Computed values

According to DFT (r2SCAN), W on C's site in C (space group Fd-3m) (charge -1, 1 unpaired electron) (remark: rough, as its electronic state depends on the k-points) has a W off-site displacement Δr of 0.01 Å.